Computed values

rSCAN predicts that intermetallic Ti<sub>3</sub>NbCo<sub>8</sub>Al<sub>4</sub> [Pm-3m] (remark: doubtful: it includes the strain energy of another functional's geometry) has an E<sub>f</sub> of -0.58 eV per atom.